First-principles data

Calculations on Si at the O position in rhombohedral lanthanum aluminate with r²SCAN yield a net atomic charge of Si from Bader analysis, defect charge state +6 of 3.28 e, a net atomic charge of Si from Bader analysis, defect charge state +4 of 1.75 e, a net atomic charge of Si from Bader analysis, defect charge state +3 of 1.05 e, a net atomic charge of Si from Bader analysis, defect charge state +2 of 0.59 e, a net atomic charge of Si from Bader analysis, defect charge state 0 of -0.80 e and a net atomic charge of Si from Bader analysis, defect charge state -1 of -1.47 e.